Formula  Symmetry  Theory  avg. Bader vol. (Sc) [Å3]  avg. Bader vol. (Nb) [Å3]  avg. Bader vol. (B) [Å3]
ScNbB4  Immm  r2SCAN meta-GGA  8.8  12.2  9.0